Simulation summary

Formula, Space group, Method, Result
hexagonal Ta2Ba4O9, P6_3/m, DFT-r2SCAN, tantalum electric field gradient (Vzz) 16.6 ×10²¹ V/m²; asymmetry parameter η of the Ta EFG tensor 0.00; abs(CQ) for Ta 1272 MHz; position of the highest-frequency peak in the tantalum NQR spectrum 273 MHz
hexagonal Al3Ru9B8, P-62m, DFT-r2SCAN, Ru 4d orbital occupancy per atom 7.2; centroid of the occupied Ru 4d PDOS (EF = 0) -3.38 eV; Al 3p orbital occupancy per atom 1.9; centroid of the occupied Al 3p PDOS (EF = 0) -4.68 eV; B 2p orbital occupancy per atom 2.4; centroid of the occupied B 2p PDOS (EF = 0) -5.70 eV
tetragonal Cu12PtPd3, P4/mmm, DFT-r2SCAN, reflectivity (450 nm) 55 %; reflectivity (550 nm) 62 %; reflectivity (633 nm) 67 %; reflectivity (650 nm) 67 %
tetragonal InAuSe2, P-42_1m, DFT-HSE06, calculated E_gap 2.40 eV
hexagonal MoVTe4, P-6m2, r2SCAN+rVV10, cell volume per atom 25.9 Å3/atom
tetragonal ordered BaIn1.5Ga2Al0.5, P-4m2, DFT-r2SCAN, abs(CQ) for Al 6.30 MHz; position of the highest-frequency peak in the aluminum NQR spectrum 1.89 MHz
orthorhombic Ga3Zn3Nb2, Pmmm, DFT-r2SCAN, reflectivity (450 nm) 47 %; reflectivity (550 nm) 45 %; reflectivity (633 nm) 45 %; reflectivity (650 nm) 44 %
Fe2SbSe3, Pm, DFT-r2SCAN, heat of formation -0.20 eV atom⁻¹